Calculated properties

HSE06 predicts that SnGeO2 (P4mm) (remark: doubtful: it includes the strain energy of another functional's geometry) has an energy of mixing from SnO and GeO in the P4/nmm structure of 18.50 meV/atom.